Formula & Symmetry & Case & Theory & Magnetic moment per atom [μB per atom] \\
\hline
MgNi$_{2}$O$_{4}$ & I4$_{1}$/a & in the ferromagnetic phase & rSCAN & 0.29 \\